With WC, we obtain for LaAgPbSb (P4/nmm, no. 129) an average DOS within approximately ±0.4 eV of the Fermi level of 0.564 states/eV per atom.